Compound	Case	Method	WBI between Ge and the ligand's donor O	Lowest Ge–OH WBI	Maximum Ge–OH Wiberg bond index
aqueous [Ge(H3SiO4)(OH)3]	tetrahedral, singlet, ligand bound by 1 O, protonated at O ×3; ligand, in any protonation state: silicate	ωB97M-V/SMD//B3LYP-D4 with no outer waters	0.73	0.77	0.79